Formula, Symmetry, System, Functional, Remark, Result
Hf3N4 (hafnium(IV) nitride), C2/m, N_i center, HSE06, further charges may be stable, E(2+/3+) - E_VBM 0.53 eV; E_CBM - E(2+/3+) 1.36 eV; E(+/2+) - E_VBM 0.89 eV; E_CBM - E(+/2+) 0.99 eV; E(0/+) - E_VBM 0.96 eV; E_CBM - E(0/+) 0.93 eV
BiSc(BO3)2, R-3, Si_B center, HSE06, -, E(-/+) - E_VBM 3.31 eV; E_CBM - E(-/+) 1.82 eV
AsS2, P21, interstitial H, r2SCAN+rVV10 with HSE06 band edges, further charges may be stable, E(-/+) - E_VBM 1.35 eV; E_CBM - E(-/+) 0.71 eV
alpha-quartz SiO2, P3221, C on O's site next to interstitial Na, PBE0, -, E(-/0) - E_VBM 4.74 eV
BaMg5As4, P-3m1, interstitial Mg, DD-RSH-CAM, further charges may be stable, E(+/2+) - E_VBM 1.42 eV; E_CBM - E(+/2+) 0.06 eV; E(0/+) - E_VBM 1.47 eV; E_CBM - E(0/+) 0.02 eV
Bi(BF4)3, P63/m, Pb_Bi center, HSE06, further charges may be stable, E(-/+) - E_VBM 1.66 eV; E_CBM - E(-/+) 6.30 eV
wolframite-type MgMoO4, P2/c, interstitial Mo, HSE06, further charges may be stable, E(+/2+) - E_VBM 2.70 eV; E_CBM - E(+/2+) 1.25 eV; E(0/+) - E_VBM 3.03 eV; E_CBM - E(0/+) 0.92 eV
Ag2PO3F (silver monofluorophosphate), C2/c, "Cd_Ag center, on the 4a site, fractional coordinates 0, 0, 0", HSE06, -, E(0/+) - E_VBM 2.58 eV; E_CBM - E(0/+) 0.09 eV
brownmillerite-type dicalcium aluminate, -, Li_Ca center, DD-RSH-CAM, further charges may be stable, E(0/+) - E_VBM 1.58 eV; E_CBM - E(0/+) 5.56 eV; E(-/0) - E_VBM 1.82 eV; E_CBM - E(-/0) 5.32 eV
AgIn2AsS2, I-4m2, C_As center, r2SCAN+rVV10 with HSE06 band edges, -, E(-/0) - E_VBM 0.06 eV; E_CBM - E(-/0) 0.74 eV
Sr3B6O11F2, P21, "S on F's site, site 2a at 0.37 0.92 0.39", HSE06, -, E(-/0) - E_VBM 2.85 eV; E_CBM - E(-/0) 4.39 eV
K2ZrGe2O7, C2/c, Nb_Zr center, DD-RSH-CAM, -, E(0/+) - E_VBM 5.14 eV; E_CBM - E(0/+) 2.81 eV; E(3-/0) - E_VBM 7.10 eV; E_CBM - E(3-/0) 0.85 eV